* orthorhombic Ca<sub>3</sub>AsP [Ibca]: HSE06 theoretical direct band gap 2.34 eV
* tetragonal ZnBe<sub>2</sub>S<sub>3</sub> [I-4]: r2SCAN+rVV10 theoretical direct band gap 3.49 eV
* TiTeF8 [P21]: r2SCAN+rVV10 theoretical direct band gap 4.31 eV
* triclinic K<sub>4</sub>LiSn<sub>2</sub>N<sub>3</sub> [P1]: r²SCAN theoretical direct band gap 0.15 eV
* Mn2VI6 [Pnnm]: r2SCAN+U+rVV10 theoretical direct band gap 2.37 eV
* Ge2ON2 [C2/m]: r2SCANh theoretical direct band gap 2.50 eV, theoretical E<sub>g</sub>^SOC 2.30 eV, volumetric mass density 6.20 g/cm³, decomposition energy ΔE<sub>d</sub> (compound minus competing phases) 120 meV atom⁻¹
* InW2N5 [Pnnm]: r²SCAN theoretical direct band gap 1.15 eV
* CsBi5Co6O17 [C2]: HSE06 theoretical direct band gap 1.19 eV
* monoclinic PtSc<sub>2</sub>O<sub>4</sub> [P2<sub>1</sub>/c], NSP calculation: r²SCAN theoretical direct band gap 2.36 eV
* Sc2Br3 [C2/m]: HSE06 theoretical direct band gap 1.26 eV
* Tb2Ti2O7 [C2/m]: B3LYP (remark: 4f levels left out) theoretical direct band gap 5.99 eV
* orthorhombic BaFe<sub>2</sub>S<sub>4</sub> [Fddd]: HSE06 theoretical direct band gap 2.37 eV